First-principles data

formula  symmetry  case  functional  result
LuYO2(O2)  Cm  holes  r2SCAN with spin–orbit coupling  S at carrier concentration 1e+18 cm⁻³ and T = 600 K 788 μV K⁻¹; S at carrier concentration 1e+19 cm⁻³ and T = 600 K 590 μV K⁻¹; S at carrier concentration 1e+20 cm⁻³ and T = 600 K 394 μV K⁻¹; S at carrier concentration 1e+21 cm⁻³ and T = 600 K 215 μV K⁻¹
BiFe(BO3)2  R-3  at 600 K  r2SCAN+U  ω at 50% κ$_{ph}$ accumulation 59 cm⁻¹; ω at 90% κ$_{ph}$ accumulation 263 cm⁻¹